HSE06-D3(BJ)//r2SCAN+rVV10 run on otherwise H-terminated 4H-SiC(0001) with bilayer steps, reaction F* + H* → HF(g) (recombinative desorption) at an atom of a step's edge and a top atom bonded to it (C-F and Si-H), 2.62 nm² cell (remark: r2SCAN+rVV10 missed its lab check on barriers) finished: forward reaction barrier, E_a,fwd = 3.40 eV, reverse barrier from the adsorbed products = 2.67 eV
HSE06-D3(BJ)//r2SCAN+rVV10 run on monolayer MoS2, etch step Cl2(g) → Cl (held as an anion, near the surface but with no covalent bond to it) + Cl (on 1 S) (Cl2 breaking its Cl-Cl bond), 1.40 nm² cell (remark: not checked against measurements; a lower path may exist) finished: reaction barrier with respect to the adsorbed reactant = 1.53 eV, ΔE_TS (relative to the separated reactants) = 1.23 eV, reverse activation barrier, E_a,rev = 0.24 eV, overall energy barrier (largest energy rise from any state to any later state) = 1.53 eV
ωB97M-V//r2SCAN+rVV10 run on (100) surface of β-ZrF₄, ligand transfer F* + GeCl4 → Cl* + GeFCl3, which hands Cl to a top Zr atom (originally bonded to 6 F), 1.54 nm² cell (remark: r2SCAN+rVV10 missed its lab check on barriers) finished: reaction barrier with respect to the adsorbed reactant = 0.75 eV, ΔE_TS (relative to the separated reactants) = 0.15 eV, reverse barrier from the adsorbed products = 0.49 eV, E_a,overall (largest rise from any state to a later one, incl. desorption) = 0.97 eV
r2SCAN+rVV10 run on amorphous Si₃N₄ with F and NH surface densities of 4.3 and 4.3 nm⁻², respectively, reaction SiMe3(NMe2) → SiMe3* + NMe2* (opening one of the surface's Si-N bonds; SiMe3(NMe2) = (dimethylamino)trimethylsilane), 1.16 nm² cell (remark: this method missed its lab check on barriers; its edge-sharing tetrahedra may be unusually reactive; one patch of a glass that a learned potential made; the saddle covers only part of the step; the slab has a lower form) finished: energy barrier with respect to the adsorbed state = 1.01 eV, saddle-point energy relative to the isolated reactants = 0.25 eV
r2SCAN+rVV10 run on amorphous SiO₂ with 4.1×10¹⁴ OH/cm², reaction OH* + CF3C2H4SH → C3H4F3S* + H2O, 1.45 nm² cell (remark: this method missed its lab check on barriers; an unconfirmed saddle; one patch of a glass that a learned potential made; the slab has a lower form) finished: energy barrier with respect to the adsorbed state = 1.49 eV, saddle-point energy relative to the isolated reactants = 0.67 eV
HSE06-D3(BJ)//r2SCAN+rVV10 run on 2×1-reconstructed Si(100) with both atoms of each dimer terminated by one H apiece, reaction Si-H* + HfI4 → Si-I* + HfHI3, 1.18 nm² cell (remark: r2SCAN+rVV10 missed its lab check on barriers) finished: energy barrier with respect to the adsorbed state = 0.89 eV, saddle-point energy relative to the isolated reactants = 0.05 eV
optB88-vdW//r2SCAN+rVV10 run on bare TiN(100) surface, reaction [C5H7O2]* + MoCl5 → Cl* + [C5H7O2]MoCl4* at a full inhibitor layer of acetylacetone (enol) (bound by Hacac → C5H7O2* + ½ H2; 3.4 per nm²), 1.78 nm² cell (remark: not checked against measurements; from a constrained structure, not a true saddle; the adsorbed precursor is ionized, so this holds only at about one per cell) finished: energy barrier with respect to the adsorbed state = 2.37 eV
rev-vdW-DF2//r2SCAN+rVV10 run on clean TiO₂ anatase (101), reaction HfCl4 → HfCl3* + Cl* (dissociative adsorption), 1.16 nm² cell (remark: r2SCAN+rVV10 missed its lab check on barriers; a higher saddle may lie on the way) finished: activation energy with respect to the adsorbed reactant = 0.84 eV, energy of the transition state above the separated reactants = -1.25 eV, barrier for the reverse reaction = 0.28 eV